HSE06 ΔSCF on r2SCAN+rVV10 geometries predicts that a C atom (in a molecule with no bond to the surface; bonded to 3 H and O; one of 3 alike) of intact adsorbed SiPh(OMe)3 on low-cristobalite SiO₂ (101) facet terminated by single silanols at 4.9/nm² (surface coverage 0.61 nm⁻²) (remark: not checked against measurements) has a core-level C 1s binding-energy shift (relative to C bonded to 3 H and O in gaseous SiPh(OMe)3) of 0.33 eV.
HSE06 ΔSCF on r2SCAN+rVV10 geometries gives a C atom (in C7H10Ru; bonded to H, 2 C and Ru; one of 4 alike) of the adsorbed product of the step Si-H* + Ru(EtCp)(dmpd) → Si-Ru(EtCp)* + Hdmpd (dmpd = 2,4-dimethylpentadienyl) on hydrogen-passivated Si(100)-2×1 surface with a single H on every dimer atom (surface coverage 0.85 nm⁻²) (remark: not checked against measurements; the product may have lower forms) a core-level C 1s binding-energy shift (relative to C bonded to H, 2 C and Ru in gaseous Ru(EtCp)(dmpd), C-C 1.43 Å, C-Ru 2.22 Å) of -0.05 eV.